CuSe2 [Pa-3], r2SCAN structure / LAK / vF (Fermi-surface average): 4.36 ×10⁵ m/s
amorphous InGaZnO4 of low density (4.75 g/cm³), O atom (bonded to 1 In, 1 Ga and 1 Zn; to 2 In, 1 Ga and 1 Zn without the defect; 3.45 Å from the defect) at an O vacancy (charge +2; the missing O was bonded to 3 In and 1 Ga; nearest metals In at 2.4 Å, In at 2.6 Å, Ga at 2.7 Å, In at 3.0 Å and Zn at 3.6 Å) / HSE06 on r2SCAN geometries (remark: such values missed their lab check; a learned potential made the glass; the structure isn't a minimum in HSE06; includes a lasting rearrangement of the glass; the sign means little, as η is near 1) / NQCC C_Q for ¹⁷O: 5.04 MHz
the gas-phase insertion MoCl4 + SiCl2 → Mo(SiCl3)Cl3 / ωB97M-V//ωB97X-D3(BJ) (remark: this method missed its lab check on transition metals' reaction enthalpies) / ΔrH(298 K): -157.5 kJ/mol / reaction Gibbs energy ΔrG at 100 °C and 1 bar: -92.4 kJ/mol / reaction Gibbs energy ΔrG at 200 °C and 1 bar: -74.0 kJ/mol / reaction Gibbs energy ΔrG at 300 °C and 1 bar: -55.5 kJ/mol / reaction Gibbs energy ΔrG at 400 °C and 1 bar: -37.1 kJ/mol
amorphous oxide with a metal composition of In:Ga:Zn = 2:1:2, O atom (bonded to 1 In, 1 Ga and 1 Zn; 3.01 Å from the defect) at an O vacancy holding one H (charge +1; as H on metal; the missing O was bonded to 2 In and 2 Zn; nearest metals Zn at 1.8 Å, Zn at 1.9 Å, In at 2.2 Å, In at 2.6 Å and Ga at 3.4 Å) / r²SCAN (remark: such values missed their lab check; a learned potential made the glass) / NQCC C_Q for ¹⁷O: 4.65 MHz / quadrupole asymmetry parameter η: 0.70
N(CH3)2(a) + NH3(a) → HN(CH3)2(a) + NH2(a) on a Mo(321) surface / harmonic transition-state theory on optB88-vdW//rev-vdW-DF2 (remark: the same calculation in rev-vdW-DF2 missed its lab check on barriers) / log10 of the forward rate constant in site⁻¹ s⁻¹ at 200 °C and unit coverages: 3.2 / log10 of the forward rate constant in site⁻¹ s⁻¹ at 300 °C and unit coverages: 4.7 / log10 of the forward rate constant in site⁻¹ s⁻¹ at 400 °C and unit coverages: 5.8 / log10 of the backward rate constant in site⁻¹ s⁻¹ at 300 °C and unit coverages: 4.6
vacancy-compensated Y-doped Pca2₁ ZrO2, Y on 6.25% of cation sites and vacancies on 1.56% of O sites, (111) film, +1% biaxial strain, Zr30Y2O63 SQS cell, homogeneous polarization switching with polar and spacer layers interchanged / LDA (remark: the same calculation in r2SCAN+rVV10 missed its lab check; real films switch at far lower fields) / intrinsic coercive field from the maximum slope of the switching path, forward: 6.5 MV/cm / intrinsic Ec from the steepest slope of the path (backward): 5.3 MV/cm
an isolated pair of neutral B and Cs atoms, lowest electronic state found, spin-unrestricted / scalar-relativistic r2SCAN (remark: spin-contaminated, so the true ground state's may differ) / N↑ − N↓ at 0.5 Å separation: 2
Cl on O's site in amorphous In-Ga oxide (In:Ga = 3:1), at an O site originally bonded to In at 2.15 Å, In at 2.16 Å, In at 2.17 Å, In at 2.21 Å, Fermi level at the conduction band minimum, against ½Cl2 and ½O2 / r²SCAN (remark: a learned potential made the glass; not checked against measurements; one site in one model; in a larger cell the conduction band may take its electrons) / E_form, charge state -1: 4.25 eV